Calculated properties

Task: estimate the DFT-r2SCAN result for the (010) facet of Ba₅ZnIn₂ (space group Pbam, #55) (14.1 Å thin film).
Answer: electron work function 2.0 eV